First-principles data

* RbCO₃ (C2/c): r2SCAN shifted to the HSE06 gap RI at 589 nm (vibration direction 21° from a) 1.42, refractive index for 589 nm light polarised parallel to the b-axis 1.60, refractive index (589 nm, 59° from c) 1.67
* AcGaSe₃ (C2/m): r2SCAN+rVV10 electron mass 14° off the [101̄] direction 0.51 m_e, electron effective mass along the b axis 0.52 m_e, electron effective mass me* at 35° from the (001) normal 0.72 m_e
* Ca4ZnCoSi4O14 (P-4): r2SCAN+U pressure coefficient of the band gap dE_g/dP 5.1 meV/GPa, computed volume deformation potential of the band gap aV -0.50 eV, computed aV (lowest direct gap) -0.30 eV, logarithmic volume derivative of the magnetic moment 0.00, bulk modulus of elasticity 98.0 GPa
* Au₄Si (C222₁): r²SCAN heat of formation -0.02 eV/atom
* RuRh₂Ga₃ (P3̄m1): r²SCAN average partial charge on ruthenium by Bader partitioning -0.59 e, average partial charge on rhodium by Bader partitioning -0.68 e, average partial charge on gallium by Bader partitioning 0.65 e
* OsGa₂ (Fddd), Os-189 Mossbauer data: r²SCAN isomer shift δ at the Os site referred to the iridium-189 source 1.49 mm/s
* Sr₄Zn₃Ge (Pmm2): r²SCAN Zn–Zn nearest-neighbor distance 2.55 Å, Zn–Ge nearest-neighbor distance 2.66 Å, Sr–Zn nearest-neighbor distance 3.27 Å, Sr–Ge nearest-neighbor distance 3.32 Å
* La₂₁Mn₈Sn₇C₁₂ (Fm3̄m): r²SCAN R(450 nm) 40 %, R(550 nm) 41 %, R(633 nm) 46 %, R(650 nm) 46 %
* Rb₂Cu₂AuBr₆ (C2/m): r2SCAN+rVV10 Cu 3d projected DOS at the Fermi level (states/eV per Cu atom) 0.25, Au 5d projected DOS at the Fermi level (states/eV per Au atom) 0.55, Br 4p projected DOS at the Fermi level (states/eV per Br atom) 0.20
* KAuH₂Cl₈ (P1̄): r2SCAN+rVV10 distance to the convex hull 33 meV per atom, cohesive energy (E_coh) 2.45 eV/atom, crystal density 2.99 g/cm^3, formation energy per atom including spin-orbit coupling -0.800 eV/atom
* Ba4Sr5Ca3 (P-1): r²SCAN logarithmic volume derivative of the magnetic moment -0.06, bulk modulus of elasticity 11.4 GPa
* VTeSe (C2/m): r2SCAN+rVV10 V–Se nearest-neighbor distance 2.46 Å, V–Te nearest-neighbor distance 2.76 Å